Crystal & Case & Method & Remark & Lowest principal value of the elastic dipole (positive if it expands the crystal) (charge +1, Fermi level at the valence band top) [eV] & Middle principal value of the elastic dipole (positive if it expands the crystal) (charge +1, Fermi level at the valence band top) [eV] & Highest principal value of the elastic dipole (positive if it expands the crystal) (charge +1, Fermi level at the valence band top) [eV] \\
\hline
4H-SiC & carbon vacancy adjacent to boron replacing carbon, charge-state-specific ground-state geometry & HSE06 & not checked against measurements & 4.0 & 5.3 & 8.6 \\